First-principles data

| crystal | symmetry | theory | result |
|---|---|---|---|
| SrZnO2 | P3121 | MACE-MPA-0 (machine-learned potential) | B_0 88 GPa |
| hexagonal YScPt | P-62m | DFT-r2SCAN | formation energy from the elements -1.1 eV per atom |